At the VASP (PBEsol, Makov-Payne) level, 10^18 cm⁻³ Si in AlGaN with 30% Al, grown at 1050 °C and Δμ(N) = −1 eV shows a log10 of the free electrons per cm³ of 17.86 and a supersaturation of the donor of -1.09 eV.

According to HSE (32% exact exchange) defect energies with charge neutrality, AlGaN with 88.5% Al content doped with 10^17.5 cm⁻³ of silicon and grown at 1300 °C under Δμ(N) = −1 eV has a log10 of the free electrons per cm³ of 17.11, a log10 of the fixed negative charges per cm³ of 16.96 and a supersaturation of the donor of -0.107 eV.